Simulation summary

[r2SCAN meta-GGA] Sn_In with added H near the a-Al2O3/a-In3GaZn2O8 interface, distance from interface 1 into the amorphous In3GaZn2O8: 6.6 Å (remark: one site in one model; shallow levels aren't counted): q for E_VBM ≤ EF ≤ E_CBM in a-In3GaZn2O8 = 2 e
[r2SCAN meta-GGA] interstitial hydrogen near the interface between amorphous HfO2 and the underlying amorphous In3GaZn2O8, z = 6.2 Å into a-HfO2 (z = 0 at interface 2), nearest bonded atoms 1 O at q = +1 and 3 Hf at q = -1 (remark: one site in one model; shallow levels aren't counted): q for E_VBM ≤ EF ≤ E_CBM in a-In3GaZn2O8 = 1 e